r²SCAN predicts that Ni7MnH2 in Fm-3m has a net magnetic moment of 0.78 μB per atom.
GGA-PBE gives aluminium phosphate in C2 a net magnetic moment of 0.00 μB per atom.
r2SCAN+U predicts that NiLiF4 in Cmm2 has a net magnetic moment of 0.28 μB per atom.
GGA-PBE gives GdP in Fm-3m a net magnetic moment of 3.50 μB per atom.
r²SCAN gives Sn2AuNi2Sb2 in R-3m a net magnetic moment of 0.00 μB per atom.
r2SCAN+rVV10 predicts that molybdenum trichloride in C2/c has a net magnetic moment of 0.00 μB per atom.
r²SCAN gives Ni2HfB2C in I4/mmm a net magnetic moment of 0.00 μB per atom.
r2SCAN+rVV10 gives Y4BiO4Cl in Cmmm a net magnetic moment of 0.00 μB per atom.
GGA-PBE predicts that BiNaCs2I6 in Fm-3m has a net magnetic moment of 0.00 μB per atom.
PBE0 gives rubidium aluminum tungstate in P-3m1 a net magnetic moment of 0.00 μB per atom.
r²SCAN predicts that L12 SnMg3 has a net magnetic moment of 0.00 μB per atom.
GGA-PBE gives Li6MnSb3 in I-4m2 a net magnetic moment of 0.40 μB per atom.
r2SCAN+U gives NiNbO4 in C2/m a net magnetic moment of 0.17 μB per atom.
HSE gives LiKSe in P4/nmm a net magnetic moment of 0.00 μB per atom.
r²SCAN predicts that Sn2PtRuTa2 in P-4m2 has a net magnetic moment of 0.00 μB per atom.
r2SCAN+D4 predicts that SOBr2 in Pca21 has a net magnetic moment of 0.00 μB per atom.
r²SCAN predicts that NbPrBa2O6 in P2_1/c (remark: 4f moments left out) has a net magnetic moment of 0.00 μB per atom.
r2SCAN+U gives manganese titanate in R3c a net magnetic moment of 0.00 μB per atom.
r2SCAN+rVV10 predicts that Tc3Nb3Cs2S6 in P-6 has a net magnetic moment of 0.00 μB per atom.
r²SCAN gives GdSr2KS4 in I4/mmm a net magnetic moment of 0.00 μB per atom.
r2SCAN+U predicts that SrMoF6 in Fm-3m has a net magnetic moment of 0.00 μB per atom.
rev-vdW-DF2 gives litharge-type tin monoxide a net magnetic moment of 0.00 μB per atom.
GGA-PBE gives AlPt2LaSi in I4mm a net magnetic moment of 0.00 μB per atom.
r²SCAN predicts that perovskite yttrium chromite has a net magnetic moment of 0.00 μB per atom.